Relaxed structures from a DFT study of an O vacancy near the interface of Al2O3 on As-terminated In0.5Ga0.5As(001)

They can include metastable forms and reference structures, such as a clean host or a free molecule. Learned potentials proposed many of the starting structures, and made any amorphous part.

A periodic cell (Al58As56Ga24H4In24O80, charge -2), relaxed in r2SCAN:
246
Lattice="11.849 0 0 0 11.7451 0 -0.5169 -0.4714 31.2563" pbc="T T T"
As 4.021 4.624 0.009
As 1.025 0.64 0.257
As 8.16 7.62 0.32
As 10.645 4.7 0.375
H 5.218 5.492 0.359
As 0.654 6.396 0.533
As 3.579 9.321 0.582
As 9.516 9.652 0.805
In 11.767 2.591 1.574
In 5.852 8.565 1.555
In 6.733 1.802 1.749
Ga 2.771 11.393 1.654
Ga 2.622 5.525 1.865
Ga 9.019 5.703 1.908
In 11.655 8.501 1.917
Ga 8.361 11.495 2.224
As 4.302 1.186 2.973
As 7.464 4.072 3.112
As 4.227 6.987 3.129
As 10.16 1.188 3.238
As 1.458 3.913 3.29
As 1.469 9.969 3.284
As 10.178 7.075 3.546
As 7.236 9.749 3.499
Ga 2.961 2.533 4.627
In 5.777 5.448 4.597
Ga 2.859 8.446 4.649
Ga 8.808 2.694 4.681
In 11.699 11.428 4.717
In 5.649 11.455 4.692
In -0.061 5.453 4.78
Ga 8.704 8.419 4.928
As 7.373 1.174 6.103
As 1.527 1.125 6.151
As 4.213 4.039 6.163
As 7.296 6.912 6.235
As 1.504 7.017 6.177
As 4.14 9.943 6.197
As 10.095 9.991 6.233
As 10.127 4.076 6.255
In -0.074 2.593 7.625
In 5.815 2.603 7.639
Ga 2.85 5.542 7.602
In -0.126 8.492 7.636
In 5.771 8.5 7.646
Ga 8.719 11.486 7.612
Ga 8.721 5.541 7.682
Ga 2.81 11.413 7.662
As 4.188 1.158 9.125
As 10.107 1.177 9.083
As 1.469 4.121 9.095
As 4.163 7.022 9.098
As 10.081 7.056 9.118
As 1.442 9.971 9.142
As 7.368 10.016 9.093
As 7.355 4.105 9.153
Ga 2.829 2.667 10.549
Ga 8.767 2.658 10.541
In 5.738 5.593 10.596
In 11.67 5.557 10.552
Ga 2.809 8.475 10.564
Ga 8.729 8.573 10.566
In -0.16 11.472 10.567
In 5.803 11.468 10.607
As 1.409 1.266 12.006
As 7.396 1.275 12.041
As 1.391 7.036 12.022
As 7.328 7.11 12.021
As 4.207 9.934 12.006
As 4.15 4.117 12.084
As 10.103 4.082 12.061
As 10.092 10.05 12.06
Ga 2.822 11.484 13.309
Ga 8.688 5.602 13.402
Ga 8.792 -0.121 13.497
Ga 2.699 5.554 13.499
In -0.162 8.546 13.495
In -0.142 2.681 13.617
In 5.831 2.734 13.566
In 5.783 8.544 13.606
As 4.155 1.161 14.796
As 1.425 10.164 14.805
As 4.019 7.029 14.93
As 9.981 7.06 14.861
As 7.432 10.198 14.902
As 7.334 4.341 15.057
As 10.129 1.264 15.172
As 1.395 4.155 15.158
Ga 2.865 8.794 16.243
Ga 8.798 8.703 16.308
Ga 2.794 2.432 16.419
In 5.652 11.486 16.382
Ga 8.698 2.872 16.488
In 11.535 5.726 16.474
In 5.544 5.668 16.575
In -0.083 11.435 16.615
As 0.767 7.914 17.497
As 6.584 7.946 17.497
As 4.548 3.494 17.748
H 8.412 0.302 17.805
As 2.116 0.497 17.787
As 7.305 1.339 17.811
As 4.643 9.549 17.835
As 10.648 9.392 17.923
As 9.947 4.542 18.244
H 1.086 7.616 18.949
Al 2.988 4.037 19.39
O 9.659 -0.189 19.742
O 1.39 4.761 19.701
Al -0.174 3.831 19.832
O 6.871 5.983 19.805
O -0.004 2.046 19.92
Al 6.919 7.942 19.892
Al 1.558 1.122 20.041
Al 8.619 5.796 19.976
Al 7.459 1.834 20.244
O 6.951 9.724 20.154
O 4.582 0.436 20.297
O 8.766 7.573 20.395
Al 10.414 1.135 20.494
O 9.14 2.417 20.496
O 2.728 2.548 20.487
O 3.801 5.28 20.479
Al 8.368 10.749 20.513
Al 4.469 2.063 20.697
O 6.076 2.89 20.67
Al 5.682 10.933 20.694
Al 5.452 5.859 20.833
O 7.183 0.248 21.008
Al 2.119 5.96 20.979
O 5.447 7.628 21.052
O 1.13 -0.021 21.28
O 2.642 7.628 21.389
O 11.137 3.979 21.546
O 0.377 6.515 21.535
O 8.719 5.067 21.612
Al 9.851 8.317 21.662
O -0.31 8.996 21.846
O 9.127 9.938 21.884
Al 9.321 3.428 21.983
Al 4.152 8.416 22.013
O 4.756 10.133 22.039
O 10.507 0.857 22.268
O 4.348 2.796 22.409
Al 6.126 3.454 22.419
O 1.974 4.894 22.445
O 6.197 5.251 22.355
Al 1.088 7.959 22.369
Al 0.633 10.512 22.382
O 7.759 2.665 22.571
Al 0.165 5.12 22.577
Al 2.714 3.368 22.809
Al 7.869 6.002 22.939
O 9.296 7.248 22.995
O 1.927 9.504 23.026
Al 11.4 1.973 23.317
O 1.228 2.574 23.29
Al 9.699 10.895 23.258
O 10.078 3.125 23.63
Al 4.78 11.096 23.6
O 5.858 0.874 23.672
O 4.114 7.807 23.714
O 11.388 10.834 23.83
Al 7.453 1.583 23.941
O 8.432 0.109 23.979
O 1.247 7.37 24.046
O 3.525 0.643 24.121
O 7.079 7.239 24.146
O 6.049 3.27 24.228
O 11.409 5.3 24.252
O 8.251 4.962 24.409
O 6.119 10.177 24.418
Al 4.644 2.057 24.455
O 9.034 9.559 24.538
O 3.227 3.45 24.602
Al 8.782 7.834 24.612
Al 2.578 8.661 24.554
Al 5.415 7.256 24.781
Al 9.931 4.419 24.856
O 3.743 10.085 24.853
O -0.037 1.529 24.987
Al 7.702 10.578 25.022
Al 1.492 2.534 25.196
Al 6.694 4.55 25.229
O 5.195 5.552 25.338
Al 0.827 6.134 25.286
Al -0.169 -0.147 25.405
Al 2.996 -0.162 25.67
O 7.895 1.88 25.652
Al 3.618 4.753 25.813
O 2.509 6.058 25.885
O 1.329 10.902 25.938
O 9.507 7.113 25.982
Al 5.294 9.962 26.027
O 0.946 3.89 26.156
O 2.442 1.463 26.256
O 4.943 2.137 26.257
O 5.322 8.193 26.28
O 2.185 8.591 26.295
O 9.879 3.606 26.399
O 10.264 0.189 26.454
Al 9.443 1.825 26.561
O 7.085 10.332 26.651
O 0.282 6.851 26.809
O 6.861 4.013 26.865
O 4.397 11.275 26.87
Al 6.594 2.163 26.961
Al 10.595 7.67 27.22
O 11.102 9.394 27.248
Al 1.092 9.71 27.335
O 3.343 3.995 27.43
Al 2.109 7.14 27.437
Al 3.495 2.188 27.51
Al 1.137 3.824 27.915
Al 5.213 7.727 28.016
Al 10.553 10.977 27.985
O 3.794 6.702 28.185
O 9.315 2.134 28.308
Al 9.702 3.866 28.252
Al 7.648 10.151 28.346
Al 6.759 4.94 28.367
O 6.595 6.691 28.385
O 0.412 11.283 28.353
O 8.372 8.607 28.491
Al 4.739 -0.326 28.646
O 1.807 2.251 28.59
O 11.371 4.237 28.636
O 1.631 5.516 28.632
O 1.747 8.612 28.64
O 8.494 5.088 28.715
O 4.693 9.277 28.702
O 8.982 11.289 28.705
O 10.38 6.901 28.831
O 4.491 1.555 28.868
Al 3.543 5.104 28.95
Al 7.774 1.029 28.971
O 5.275 4.348 29.06
Al 8.439 6.967 29.099
O 6.47 11.266 29.106
O 2.98 11.187 29.179
Al 1.52 0.581 29.346
Al -0.089 5.841 29.365
Al 3.083 9.399 29.545
Al 5.22 2.784 29.993
H 9.381 9.513 30.639
As 7.363 2.429 30.906

A periodic cell (Al58As56Ga24H4In24O80, charge +2), relaxed in r2SCAN:
246
Lattice="11.849 0 0 0 11.7451 0 -0.5169 -0.4714 31.2563" pbc="T T T"
As 4.146 4.582 0.055
As 0.983 0.664 0.217
H 5.294 5.541 0.327
As 8.158 7.658 0.286
As 10.645 4.714 0.384
As 0.715 6.335 0.497
As 3.524 9.305 0.577
As 9.7 9.527 0.736
In 5.816 8.603 1.535
In -0.014 2.647 1.552
Ga 2.699 11.375 1.616
In 6.002 2.592 1.825
Ga 2.656 5.528 1.903
Ga 9.047 5.809 1.892
In -0.02 8.421 1.933
Ga 8.836 11.226 2.32
As 4.158 1.168 3.056
As 4.21 7.053 3.142
As 10.114 1.319 3.185
As 7.445 4.318 3.191
As 1.438 3.967 3.321
As 1.445 10.042 3.319
As 7.195 9.887 3.418
As 10.183 7.163 3.539
Ga 2.894 2.613 4.719
Ga 8.705 2.745 4.702
In 5.72 5.61 4.72
Ga 2.843 8.513 4.684
In 11.647 11.493 4.746
In 11.762 5.525 4.816
In 5.668 11.554 4.759
Ga 8.703 8.532 4.916
As 1.471 1.187 6.173
As 7.351 1.253 6.151
As 4.195 4.097 6.201
As 10.079 4.125 6.227
As 1.491 7.078 6.19
As 4.137 10.008 6.193
As 7.292 7.056 6.254
As 10.075 10.057 6.256
Ga 2.822 5.602 7.645
In -0.127 2.666 7.663
In 5.785 2.672 7.711
Ga 8.706 5.619 7.687
In 11.712 8.541 7.674
In 5.748 8.591 7.713
Ga 2.787 11.461 7.681
Ga 8.708 11.543 7.666
As 4.163 1.193 9.14
As 10.092 1.229 9.112
As 1.441 4.176 9.112
As 4.15 7.073 9.115
As 10.07 7.101 9.13
As 7.357 10.085 9.132
As 7.352 4.178 9.16
As 1.434 10.02 9.155
Ga 2.805 2.708 10.568
Ga 8.753 2.716 10.571
In 5.724 5.643 10.627
In 11.653 5.608 10.597
Ga 2.796 8.518 10.598
Ga 8.719 8.615 10.598
In -0.169 11.514 10.597
In 5.777 11.516 10.658
As 1.405 1.297 12.022
As 7.321 7.146 12.039
As 4.198 9.959 12.041
As 7.386 1.319 12.059
As 4.141 4.149 12.089
As 10.098 4.116 12.091
As 1.386 7.079 12.051
As 10.092 10.078 12.076
Ga 2.808 11.511 13.339
Ga 8.677 5.637 13.426
Ga 8.784 -0.097 13.51
Ga 2.698 5.58 13.52
In -0.166 8.584 13.537
In -0.137 2.704 13.642
In 5.814 2.765 13.586
In 5.773 8.553 13.644
As 4.151 1.182 14.818
As 9.98 7.08 14.883
As 1.435 10.187 14.851
As 7.435 10.204 14.914
As 4.021 7.025 14.976
As 7.328 4.354 15.074
As 10.146 1.261 15.175
As 1.419 4.164 15.179
Ga 8.808 8.722 16.334
Ga 2.855 8.787 16.288
In 5.638 11.473 16.377
Ga 2.793 2.431 16.454
Ga 8.713 2.865 16.46
In 11.549 5.729 16.466
In 5.554 5.653 16.621
In -0.078 11.442 16.661
As 0.766 7.904 17.519
As 6.581 7.946 17.504
H 8.423 0.28 17.763
As 2.132 0.516 17.841
As 7.319 1.319 17.768
As 4.565 3.436 17.834
As 4.648 9.561 17.877
As 10.656 9.388 17.961
As 9.964 4.49 18.203
H 1.094 7.599 18.969
Al 2.982 4.037 19.42
O 9.632 -0.249 19.721
O 1.38 4.736 19.72
Al -0.185 3.793 19.828
O 6.852 5.941 19.819
Al 8.612 5.743 19.869
Al 6.901 7.903 19.888
O -0.004 2.006 19.957
Al 1.579 1.119 20.096
O 6.926 9.684 20.149
Al 7.476 1.779 20.172
O 4.566 0.473 20.307
O 8.758 7.508 20.366
Al 10.422 1.049 20.474
O 9.149 2.323 20.531
O 3.802 5.253 20.532
Al 8.333 10.706 20.495
Al 4.535 2.117 20.635
Al 5.635 10.909 20.605
O 2.727 2.592 20.684
O 6.164 2.884 20.714
Al 5.457 5.824 20.869
O 7.16 0.219 20.993
Al 2.097 5.94 20.992
O 5.445 7.588 21.093
O 1.138 -0.014 21.33
O 2.605 7.611 21.368
O 8.767 4.963 21.485
O 11.149 3.932 21.555
O 0.346 6.479 21.575
Al 9.829 8.275 21.61
O -0.342 8.982 21.836
O 9.082 9.874 21.865
Al 9.37 3.358 21.975
Al 4.112 8.417 21.966
O 4.729 10.127 21.99
O 10.509 0.701 22.259
Al 1.056 7.945 22.348
O 6.281 5.219 22.402
Al 0.626 10.489 22.376
O 4.434 2.792 22.469
Al 6.2 3.41 22.47
O 1.978 4.868 22.453
Al 2.681 3.278 22.608
Al 0.184 5.056 22.595
O 7.807 2.635 22.669
Al 8.006 5.878 22.783
O 9.192 7.22 22.959
O 1.933 9.495 22.983
O 1.222 2.518 23.232
Al 9.756 10.806 23.192
Al 11.441 1.844 23.268
Al 4.766 11.081 23.537
O 10.136 3.001 23.625
O 5.87 0.897 23.689
O 4.057 7.843 23.684
Al 7.541 1.388 23.848
O 11.391 10.722 23.865
O 8.508 -0.029 24.008
O 3.501 0.612 24.049
O 1.178 7.431 24.058
Al 4.539 2.065 24.311
O 8.407 4.925 24.281
O 11.428 5.249 24.282
O 6.102 3.408 24.368
O 7.019 6.939 24.442
O 6.116 10.133 24.363
O 3.166 3.392 24.543
Al 2.542 8.695 24.519
O 9.026 9.384 24.531
Al 8.789 7.664 24.655
Al 9.994 4.288 24.849
Al 5.267 7.304 24.814
O 3.75 10.091 24.83
O 0.008 1.418 24.936
Al 6.712 5.086 24.984
Al 7.723 10.42 24.96
Al 1.508 2.47 25.142
O 4.998 5.612 25.27
Al 0.746 6.233 25.287
Al -0.163 -0.22 25.411
Al 3.002 -0.174 25.634
O 7.831 1.733 25.645
Al 3.509 4.717 25.729
O 2.392 6 25.904
O 1.353 10.847 25.921
Al 6.469 2.748 26.043
O 9.56 7.005 26.024
Al 5.29 9.98 25.979
O 2.461 1.416 26.245
O 4.905 2.102 26.159
O 0.911 3.722 26.196
O 5.256 8.233 26.309
O 2.221 8.547 26.273
O 9.821 3.463 26.413
O 10.299 0.174 26.534
Al 9.363 1.718 26.556
O 6.897 4.333 26.627
O 7.126 10.294 26.6
O 0.278 6.856 26.89
O 4.42 11.266 26.851
Al 10.567 7.663 27.288
O 11.152 9.37 27.271
Al 1.152 9.668 27.31
O 3.433 3.966 27.37
Al 2.114 7.117 27.423
Al 3.535 2.163 27.464
Al 1.077 3.7 27.924
Al 5.172 7.763 28.038
Al 10.674 10.928 28.034
Al 9.588 3.796 28.239
Al 6.74 5.052 28.236
O 3.784 6.673 28.21
Al 7.761 10.107 28.241
O 8.868 2.075 28.257
O 6.596 6.779 28.383
O 8.521 8.573 28.399
O 0.52 11.252 28.358
Al 4.811 -0.324 28.601
O 1.898 2.217 28.613
O 11.283 4.099 28.633
O 1.831 8.622 28.628
O 8.435 5.053 28.706
O 1.623 5.348 28.659
O 4.646 1.56 28.778
O 4.772 9.334 28.764
O 9.117 11.198 28.816
O 6.63 -0.373 28.934
Al 3.549 5.023 28.881
O 10.372 6.817 28.871
O 5.38 4.301 29.006
Al 8.471 6.953 29.109
O 3.083 11.232 29.229
Al 7.997 0.81 29.338
Al -0.111 5.72 29.344
Al 1.598 0.567 29.356
Al 3.122 9.439 29.565
Al 5.331 2.755 29.927
H 9.418 9.604 30.614
As 7.354 2.225 31.144

A periodic cell (Al58As56Ga24H4In24O80, charge +2), relaxed in r2SCAN:
246
Lattice="11.849 0 0 0 11.7451 0 -0.5169 -0.4714 31.2563" pbc="T T T"
As 7.939 2.102 0.15
As 4.132 4.741 0.176
As 0.589 6.541 0.246
As 8.284 7.779 0.196
As 0.921 0.734 0.279
As 10.619 4.838 0.307
H 5.214 5.792 0.366
As 9.7 9.792 0.585
As 3.748 9.549 0.912
In 6.201 8.862 1.433
In -0.019 2.846 1.544
In 5.706 2.987 1.57
Ga 8.591 0.089 1.714
Ga 2.474 5.792 1.666
Ga 9.083 5.967 1.841
In 11.736 8.61 1.795
Ga 2.567 11.645 1.835
As 3.869 7.656 2.627
As 4.153 1.417 3.039
As 7.386 4.48 2.991
As 10.074 1.533 3.074
As 1.436 4.254 3.239
As 7.363 10.305 3.245
As 1.263 10.224 3.325
As 10.182 7.353 3.475
Ga 2.863 2.866 4.631
Ga 8.677 2.939 4.58
Ga 2.732 8.795 4.64
In 5.677 0 4.657
In 11.532 0.061 4.693
In 5.926 5.784 4.705
In 11.736 5.723 4.777
Ga 8.759 8.86 4.758
As 1.45 1.429 6.088
As 7.33 1.465 6.066
As 10.027 4.318 6.142
As 4.176 4.403 6.063
As 1.476 7.28 6.133
As 4.124 10.228 6.103
As 7.337 7.396 6.151
As 10.075 10.295 6.221
Ga 2.771 -0.053 7.598
Ga 8.672 0.012 7.619
In 5.771 2.918 7.605
In 11.684 2.869 7.605
Ga 2.809 5.834 7.607
Ga 8.695 5.837 7.61
In 11.708 8.76 7.624
In 5.707 8.812 7.659
As 4.154 1.424 9.043
As 1.428 4.371 9.04
As 10.075 1.417 9.065
As 7.336 4.391 9.085
As 4.153 7.266 9.074
As 10.062 7.303 9.061
As 1.437 10.235 9.088
As 7.336 10.28 9.079
Ga 2.784 2.893 10.518
Ga 8.728 2.901 10.52
In 11.633 5.791 10.543
Ga 2.78 8.712 10.546
In 11.661 -0.057 10.561
In 5.753 -0.021 10.593
In 5.711 5.815 10.601
Ga 8.7 8.792 10.556
As 1.398 1.465 11.975
As 7.374 1.487 12.012
As 10.085 4.286 12.032
As 1.374 7.254 11.991
As 7.324 7.304 12.003
As 4.195 10.139 11.973
As 10.087 10.229 12.04
As 4.13 4.306 12.051
Ga 2.794 -0.088 13.296
Ga 8.667 5.777 13.412
Ga 8.761 0.042 13.481
Ga 2.673 5.74 13.478
In -0.186 8.712 13.525
In -0.164 2.858 13.599
In 5.796 2.904 13.571
In 5.759 8.714 13.594
As 4.139 1.297 14.785
As 1.442 10.311 14.811
As 4.018 7.177 14.918
As 9.98 7.188 14.887
As 7.421 10.327 14.889
As 10.134 1.394 15.131
As 1.391 4.312 15.131
As 7.328 4.476 15.056
Ga 8.786 8.831 16.325
Ga 2.855 8.907 16.276
In 5.622 -0.158 16.371
Ga 2.781 2.578 16.403
Ga 8.705 2.973 16.469
In 11.526 5.821 16.511
In -0.085 -0.185 16.611
In 5.511 5.767 16.575
As 0.768 8.018 17.497
As 6.595 7.999 17.52
H 8.427 0.352 17.708
As 7.323 1.394 17.748
As 4.556 3.555 17.746
As 2.127 0.629 17.781
As 10.654 9.511 17.929
As 4.688 9.636 17.87
As 9.997 4.501 18.254
H 1.11 7.75 18.95
Al 2.994 3.931 19.446
O 9.557 -0.278 19.747
O 1.389 4.63 19.778
O 6.866 5.864 19.827
Al -0.175 3.7 19.877
Al 6.905 7.803 19.921
O -0.015 1.908 19.983
Al 8.623 5.676 19.992
Al 1.57 1.01 20.101
Al 7.442 1.714 20.182
O 6.91 9.565 20.226
O 4.454 0.304 20.335
O 8.765 7.451 20.402
Al 10.375 1.009 20.493
O 9.115 2.3 20.517
Al 8.29 10.633 20.534
O 3.801 5.125 20.584
Al 5.571 10.766 20.603
O 2.734 2.477 20.682
O 6.069 2.763 20.701
Al 4.484 1.914 20.781
O 7.072 0.135 20.922
Al 5.461 5.702 20.879
Al 2.111 5.802 21.074
O 5.434 7.465 21.1
O 1.157 -0.177 21.304
O 2.608 7.471 21.476
O 11.134 3.808 21.61
O 8.718 4.917 21.624
O 0.363 6.34 21.647
Al 9.833 8.208 21.665
O -0.317 8.842 21.883
O 9.117 9.838 21.889
Al 9.312 3.277 22.016
Al 4.134 8.247 22.049
O 4.689 9.975 22.018
O 10.491 0.695 22.274
O 6.216 5.088 22.415
Al 0.655 10.345 22.391
O 4.409 2.586 22.515
Al 6.161 3.29 22.458
O 1.979 4.717 22.531
Al 1.047 7.784 22.471
O 7.772 2.502 22.64
Al 2.708 3.142 22.701
Al 0.175 4.929 22.656
Al 7.89 5.854 22.947
O 9.279 7.112 22.984
O 1.892 9.323 23.118
Al 9.737 10.841 23.205
Al 11.408 1.807 23.325
O 1.244 2.373 23.301
Al 4.766 10.908 23.572
O 10.074 2.94 23.677
O 5.876 0.657 23.754
O 4.101 7.641 23.769
O 11.404 10.704 23.835
O 8.455 -0.012 23.999
Al 7.436 1.441 24.021
O 3.516 0.443 24.137
O 7.098 7.055 24.225
O 1.209 7.201 24.187
O 6.101 3.064 24.305
Al 4.638 1.862 24.442
O 8.277 4.801 24.422
O 11.439 5.087 24.352
O 6.1 9.92 24.363
O 3.236 3.235 24.629
Al 8.81 7.69 24.601
Al 2.57 8.476 24.612
O 9.047 9.411 24.554
Al 5.421 7.118 24.816
Al 9.933 4.238 24.887
O 3.743 9.899 24.88
Al 7.679 10.409 24.922
O -0.027 1.372 25.015
Al 1.543 2.351 25.188
Al 6.689 4.457 25.185
O 5.176 5.405 25.339
Al -0.122 -0.316 25.404
Al 0.83 5.917 25.403
Al 2.992 -0.367 25.684
O 7.881 1.591 25.818
Al 3.634 4.544 25.812
O 9.622 6.917 25.904
O 2.52 5.847 25.988
Al 5.29 9.796 25.987
O 1.335 10.682 25.994
O 1.02 3.675 26.227
O 2.446 1.249 26.285
O 4.976 1.832 26.278
O 9.87 3.398 26.435
O 5.327 8.042 26.36
O 2.221 8.369 26.393
O 10.363 0.025 26.529
Al 9.504 1.62 26.572
O 7.065 10.274 26.574
O 6.844 3.901 26.828
Al 6.578 2.099 26.959
O 4.326 10.972 26.962
O 0.299 6.561 27.071
Al 10.557 7.536 27.207
O 11.165 9.199 27.292
O 3.568 3.755 27.445
Al 1.149 9.492 27.4
Al 3.539 1.939 27.506
Al 2.222 6.909 27.505
Al 1.122 3.548 27.977
Al 10.641 10.781 28.01
Al 5.223 7.554 28.08
Al 7.688 9.983 28.204
O 9.216 1.937 28.339
Al 9.681 3.684 28.263
O 3.869 6.447 28.292
O 8.375 8.42 28.274
Al 6.763 4.768 28.354
O 6.596 6.505 28.441
O 0.491 11.034 28.463
O 1.87 2.033 28.635
O 11.356 4.062 28.616
O 8.47 4.882 28.741
O 1.749 5.165 28.679
O 1.788 8.345 28.75
Al 4.721 11.093 28.706
O 9.033 11.086 28.693
O 10.278 6.735 28.771
O 4.466 1.225 28.895
O 4.69 9.035 28.921
Al 3.629 4.786 28.959
Al -0.041 5.772 29.012
Al 8.43 6.818 29.007
O 6.523 11.077 29.029
Al 7.916 0.768 29.105
O 5.472 3.971 29.232
Al 1.579 0.383 29.417
O 3.001 10.91 29.414
Al 5.774 2.218 29.556
Al 3.057 9.123 29.703
H 9.582 9.515 30.405

A periodic cell (Al58As56Ga24H4In24O80, charge -1, net moment 1 μB), relaxed in r2SCAN:
246
Lattice="11.849 0 0 0 11.7451 0 -0.5169 -0.4714 31.2563" pbc="T T T"
As 7.928 2.416 0.005
As 0.958 0.721 0.24
As 4.161 4.672 0.187
As 8.135 7.684 0.261
As 10.651 4.787 0.39
H 5.276 5.685 0.4
As 0.689 6.451 0.525
As 3.511 9.343 0.627
As 9.6 9.646 0.673
In 11.791 2.714 1.59
In 5.801 2.839 1.626
In 5.827 8.688 1.573
Ga 2.678 11.442 1.62
Ga 8.453 11.702 1.755
Ga 2.655 5.656 1.893
Ga 9.01 5.873 1.864
In 11.693 8.565 1.888
As 4.159 1.254 3.018
As 10.072 1.346 3.126
As 7.393 4.358 3.125
As 4.194 7.153 3.176
As 1.446 4.063 3.299
As 7.306 10.046 3.282
As 1.404 10.093 3.303
As 10.149 7.221 3.524
Ga 8.714 2.794 4.597
In 5.699 11.583 4.639
Ga 2.877 2.665 4.674
In 5.725 5.674 4.687
Ga 2.819 8.6 4.675
In 11.591 11.585 4.663
In 11.74 5.588 4.775
Ga 8.656 8.642 4.828
As 1.446 1.236 6.134
As 7.34 1.311 6.091
As 4.183 4.157 6.169
As 10.046 4.186 6.185
As 1.468 7.139 6.172
As 7.294 7.133 6.219
As 4.142 10.105 6.156
As 10.058 10.127 6.21
In 5.78 2.724 7.65
In 11.701 2.724 7.598
Ga 2.809 5.656 7.604
Ga 8.689 5.681 7.642
In 11.684 8.615 7.623
Ga 2.78 11.539 7.635
Ga 8.69 11.61 7.605
In 5.731 8.653 7.655
As 4.157 1.263 9.114
As 10.078 1.288 9.077
As 1.423 4.224 9.077
As 7.338 4.23 9.129
As 4.139 7.133 9.083
As 10.056 7.164 9.101
As 1.425 10.08 9.116
As 7.346 10.142 9.096
Ga 2.792 2.766 10.537
Ga 8.737 2.767 10.535
In 11.639 5.662 10.549
In 5.712 5.695 10.587
Ga 2.779 8.575 10.554
Ga 8.704 8.672 10.561
In 5.769 11.573 10.613
In 11.667 11.569 10.554
As 1.393 1.348 11.999
As 7.377 1.367 12.037
As 1.372 7.127 12.017
As 7.312 7.194 12.015
As 4.187 10.015 12.001
As 4.129 4.205 12.07
As 10.085 4.171 12.057
As 10.083 10.132 12.053
Ga 2.8 -0.188 13.307
Ga 8.667 5.68 13.405
Ga 8.773 -0.05 13.49
Ga 2.68 5.635 13.493
In -0.18 8.622 13.508
In -0.158 2.758 13.61
In 5.804 2.812 13.564
In 5.76 8.612 13.604
As 4.142 1.221 14.794
As 1.426 10.225 14.818
As 4.01 7.089 14.938
As 9.973 7.116 14.874
As 7.422 10.249 14.897
As 7.324 4.399 15.06
As 10.129 1.318 15.158
As 1.391 4.219 15.153
Ga 2.855 8.841 16.268
Ga 8.788 8.756 16.316
In 5.634 -0.221 16.373
Ga 2.785 2.491 16.418
Ga 8.7 2.914 16.474
In 11.528 5.768 16.485
In 5.527 5.705 16.581
In -0.088 11.489 16.621
As 0.758 7.957 17.505
As 6.584 7.966 17.51
H 8.421 0.319 17.754
As 2.119 0.553 17.794
As 7.316 1.358 17.779
As 4.557 3.506 17.756
As 10.642 9.442 17.931
As 4.662 9.588 17.86
As 9.974 4.525 18.252
H 1.08 7.662 18.958
Al 3.002 3.989 19.423
O 9.629 -0.214 19.741
O 1.403 4.707 19.734
O 6.884 5.929 19.817
Al -0.166 3.785 19.854
Al 6.927 7.882 19.903
O 0.002 1.998 19.954
Al 8.636 5.744 19.985
Al 1.574 1.087 20.076
Al 7.469 1.78 20.206
O 6.951 9.658 20.174
O 4.547 0.393 20.306
O 8.776 7.521 20.405
Al 10.41 1.089 20.498
O 9.14 2.372 20.514
O 3.82 5.213 20.527
Al 8.351 10.703 20.514
O 2.741 2.526 20.595
Al 5.649 10.867 20.64
Al 4.496 2.013 20.732
O 6.102 2.839 20.689
Al 5.475 5.791 20.859
O 7.151 0.201 20.966
Al 2.133 5.892 21.018
O 5.46 7.559 21.071
O 1.146 -0.075 21.295
O 2.645 7.565 21.403
O 11.148 3.912 21.578
O 8.736 5.004 21.619
O 0.391 6.441 21.576
Al 9.855 8.278 21.666
O -0.299 8.936 21.85
O 9.137 9.906 21.882
Al 9.333 3.365 22.01
Al 4.158 8.353 22.013
O 4.743 10.073 22.014
O 10.507 0.788 22.277
Al 6.169 3.381 22.441
O 6.227 5.181 22.387
Al 1.091 7.895 22.386
Al 0.653 10.446 22.384
O 4.401 2.714 22.458
O 1.994 4.819 22.48
O 7.79 2.594 22.625
Al 0.188 5.041 22.61
Al 2.727 3.266 22.763
Al 7.905 5.945 22.942
O 9.308 7.195 22.995
O 1.936 9.435 23.039
Al 9.73 10.89 23.228
Al 11.418 1.899 23.327
O 1.245 2.489 23.296
Al 4.791 11.023 23.574
O 5.88 0.786 23.716
O 10.099 3.049 23.663
O 4.124 7.739 23.717
O 11.408 10.776 23.829
O 8.461 0.072 24.001
Al 7.451 1.533 24.008
O 3.533 0.565 24.113
O 1.257 7.314 24.074
O 7.104 7.153 24.187
O 6.101 3.179 24.268
O 11.444 5.217 24.293
O 8.291 4.895 24.407
O 6.133 10.066 24.37
Al 4.653 1.978 24.453
O 9.061 9.496 24.529
O 3.241 3.355 24.608
Al 8.818 7.771 24.619
Al 2.595 8.591 24.56
Al 5.424 7.197 24.783
O 3.763 10.009 24.836
Al 9.959 4.347 24.885
O -0.016 1.449 24.998
Al 7.712 10.5 24.966
Al 1.527 2.446 25.199
Al 6.705 4.541 25.183
O 5.185 5.49 25.315
Al 0.845 6.085 25.309
Al -0.137 -0.229 25.407
Al 3.015 -0.252 25.661
O 7.872 1.718 25.781
Al 3.631 4.658 25.814
O 2.517 5.955 25.922
O 1.352 10.799 25.94
O 9.571 7.017 25.961
Al 5.313 9.884 25.983
O 0.982 3.766 26.205
O 2.463 1.36 26.265
O 4.965 2.03 26.267
O 5.317 8.125 26.296
O 2.233 8.492 26.315
O 9.881 3.503 26.426
O 10.314 0.115 26.487
Al 9.478 1.727 26.578
O 7.104 10.274 26.6
O 6.879 4.012 26.82
O 0.315 6.75 26.866
O 4.409 11.158 26.862
Al 6.58 2.2 26.986
Al 10.612 7.583 27.235
O 11.138 9.299 27.25
Al 1.129 9.608 27.339
O 3.467 3.896 27.445
Al 3.509 2.081 27.52
Al 2.141 7.033 27.465
Al 1.115 3.706 27.954
Al 5.194 7.663 28.033
Al 10.597 10.87 27.992
O 3.821 6.576 28.242
O 9.216 2.045 28.326
Al 9.678 3.783 28.274
Al 6.771 4.923 28.327
Al 7.691 10.056 28.27
O 6.595 6.652 28.385
O 8.437 8.518 28.393
O 0.443 11.179 28.372
O 1.843 2.166 28.6
Al 4.734 11.26 28.632
O 11.352 4.129 28.661
O 8.484 5.014 28.729
O 1.673 5.34 28.693
O 1.762 8.497 28.654
O 9.012 11.198 28.694
O 10.386 6.802 28.837
O 4.685 9.203 28.754
O 4.491 1.398 28.87
Al 3.606 4.939 28.973
O 6.51 11.189 29.014
Al 7.849 0.886 29.085
O 5.401 4.187 29.133
Al 8.47 6.91 29.105
O 2.969 11.089 29.176
Al 1.537 0.501 29.352
Al -0.082 5.742 29.382
Al 5.723 2.465 29.611
Al 3.054 9.317 29.582
H 9.531 9.378 30.503
